Simulation summary

## Bi₆FeNb₃O₁₈ (space group P1)
r2SCAN+U results
electron DOS mass m_de: 5.5 mₑ
effective DOS N_c (T = 300 K): 3.2e+20 cm⁻³
gap to the next-higher conduction band in the same spin channel: 0.07 eV
m_h: 5.3 mₑ
valence band DOS mass: 6.2 mₑ
N_V (300 K): 3.9e+20 cm⁻³

## MgMnSe2 (space group P4/mmm)
r2SCAN results
electron DOS mass m_de: 0.39 mₑ
effective DOS N_c (T = 300 K): 6.2e+18 cm⁻³
gap to the next-higher conduction band in the same spin channel: 0.14 eV
m_h: 0.61 mₑ
valence band DOS mass: 2.1 mₑ
N_V (300 K): 7.7e+19 cm⁻³

## C5H22B11NSn (space group P-1)
r2SCAN+rVV10 results
electron DOS mass m_de: 4.8 mₑ
effective DOS N_c (T = 300 K): 2.7e+20 cm⁻³
spacing of the two lowest CBs: 0.07 eV
m_h: 23 mₑ
valence band DOS mass: 13 mₑ
N_V (300 K): 1.2e+21 cm⁻³

## SrHoCuS₃ (space group Cmcm)
r2SCAN results
electron DOS mass m_de: 0.68 mₑ
effective DOS N_c (T = 300 K): 1.4e+19 cm⁻³
spacing of the two lowest CBs: 0.47 eV
m_h: 1.1 mₑ
valence band DOS mass: 1.2 mₑ
N_V (300 K): 3.4e+19 cm⁻³

## KCo₂RhCl₈ (space group R-3)
r2SCAN+U+rVV10 results
electron DOS mass m_de: 12 mₑ
effective DOS N_c (T = 300 K): 1e+21 cm⁻³
gap to the next-higher conduction band in the same spin channel: 0.00 eV
separation between the spin-up and spin-down conduction band minima: 0.12 eV
m_h: 4.6 mₑ
valence band DOS mass: 9.7 mₑ

## AgBiF₄ (space group P4/mmm)
r2SCAN results
electron DOS mass m_de: 0.52 mₑ
effective DOS N_c (T = 300 K): 9.3e+18 cm⁻³
spacing of the two lowest CBs: 3.35 eV
m_h: 12 mₑ
valence band DOS mass: 26 mₑ
N_V (300 K): 3.3e+21 cm⁻³

## Na₂BeBr₄ (space group Pnma)
r2SCAN+rVV10 results
electron DOS mass m_de: 0.35 mₑ
effective DOS N_c (T = 300 K): 5.2e+18 cm⁻³
spacing of the two lowest CBs: 0.88 eV
m_h: 3.7 mₑ
valence band DOS mass: 3.3 mₑ
N_V (300 K): 1.5e+20 cm⁻³

## KFe₃F₉ (space group Amm2)
r2SCAN+U results
electron DOS mass m_de: 31 mₑ
effective DOS N_c (T = 300 K): 4.4e+21 cm⁻³
gap to the next-higher conduction band in the same spin channel: 0.00 eV
valence band DOS mass: 33 mₑ
N_V (300 K): 4.8e+21 cm⁻³
energy separation to the next valence band of the same spin: 1.96 eV

## GeNb₂O₆ (space group C2/c)
r2SCAN results
electron DOS mass m_de: 4.4 mₑ
effective DOS N_c (T = 300 K): 2.3e+20 cm⁻³
spacing of the two lowest CBs: 0.09 eV
m_h: 1.7 mₑ
valence band DOS mass: 3.8 mₑ
N_V (300 K): 1.8e+20 cm⁻³

## Ba3O2Cl2 (space group C2/m)
r2SCAN+rVV10 results
electron DOS mass m_de: 0.48 mₑ
effective DOS N_c (T = 300 K): 8.3e+18 cm⁻³
spacing of the two lowest CBs: 0.22 eV
m_h: 4.6 mₑ
valence band DOS mass: 12 mₑ
N_V (300 K): 1e+21 cm⁻³

## LiTaSeS (space group P6₃mc)
r2SCAN results
electron DOS mass m_de: 1.7 mₑ
effective DOS N_c (T = 300 K): 5.7e+19 cm⁻³
spacing of the two lowest CBs: 0.56 eV
m_h: 0.62 mₑ
valence band DOS mass: 0.62 mₑ
N_V (300 K): 1.2e+19 cm⁻³

## BaZr₄N₆ (space group Cmcm)
r2SCAN results
electron DOS mass m_de: 1.2 mₑ
effective DOS N_c (T = 300 K): 3.1e+19 cm⁻³
spacing of the two lowest CBs: 0.00 eV
m_h: 1.5 mₑ
valence band DOS mass: 3.2 mₑ
N_V (300 K): 1.5e+20 cm⁻³